{"formula": "amorphous La2Si2O7", "xc": "r²SCAN+rVV10", "remark": "a learned potential made the glass", "harmonic heat capacity (500 K) [J/(g K)]": 0.525, "harmonic heat capacity (600 K) [J/(g K)]": 0.548}